Computed values

According to DFT-PBE, L12 Pd3Sc [Pm-3m, No. 221] (remark: doubtful: it includes the strain energy of another functional's geometry) has a formation energy of -0.82 eV atom⁻¹.

At the DFT-PBEsol level, GaInN4Sc2 [Pmm2, No. 25] shows a formation energy of -0.99 eV atom⁻¹.

At the DFT-r2SCAN level, LiNaO8Ti4 [F-43m, No. 216] (remark: doubtful: it includes the strain energy of another functional's geometry) shows a formation energy of -3.09 eV atom⁻¹.

At the DFT-r2SCAN level, MgS5Zn4 [R3m, No. 160] (remark: doubtful: it includes the strain energy of another functional's geometry) shows a formation energy of -1.10 eV atom⁻¹.

At the PBE+D3(BJ) level, ReS2Te2W [Pm, No. 6] shows a formation energy of -0.28 eV atom⁻¹.

At the DFT (LDA) level, B2MoP2Ta2W3 [Pm, No. 6] (remark: doubtful: it includes the strain energy of another functional's geometry) shows a formation energy of -0.41 eV atom⁻¹.

At the DFT-PBE level, ReMo3S3Se2Te3 [Cm] (remark: doubtful: it includes the strain energy of another functional's geometry) shows a formation energy of -0.43 eV atom⁻¹.

According to DFT-PBE, CuF4Zn [I4/mcm, No. 140] has a formation energy of -1.81 eV atom⁻¹.

At the DFT-PBEsol level, AlAsGaN [R3m, No. 160] shows a formation energy of -0.26 eV atom⁻¹.

At the optB88-vdW level, PdPtSe2Te2 [Pm, No. 6] shows a formation energy of -0.29 eV atom⁻¹.

According to DFT-PBEsol, MoNTi [Imma, No. 74] has a formation energy of -0.99 eV atom⁻¹.

At the DFT (LDA) level, GeHfO6Zn2 [R3, No. 146] (remark: doubtful: it includes the strain energy of another functional's geometry) shows a formation energy of -2.56 eV atom⁻¹.

According to DFT-PBEsol, Fe2NiPt [Pmmm, No. 47] has a formation energy of -0.12 eV atom⁻¹.

According to DFT-PBE, TiRuO4 [Cmmm] has a formation energy of -1.95 eV atom⁻¹.

According to rSCAN, Sb2SeTe2 [Pm, No. 6] (remark: doubtful: it includes the strain energy of another functional's geometry) has a formation energy of -0.17 eV atom⁻¹.

At the DFT-PBE level, Cs2HfS3 [P21/m] (remark: doubtful: it includes the strain energy of another functional's geometry) shows a formation energy of -1.45 eV atom⁻¹.